- Fe1 Ru2 Ta1 [Fm-3m]: DFT (r2SCAN) shear modulus G 122 GPa, Young's modulus 315 GPa
- CsRbBa3IrTa3O13 [Amm2]: r²SCAN+rVV10 shear modulus G 60 GPa, Young's modulus 154 GPa
- Hf3 N1 Si3 Ta1 W1 [P-31m]: DFT (r2SCAN) shear modulus G 138 GPa, Young's modulus 340 GPa
- Ra9Sn4O17 [I-4]: DFT (r2SCAN) shear modulus G 42 GPa, Young's modulus 110 GPa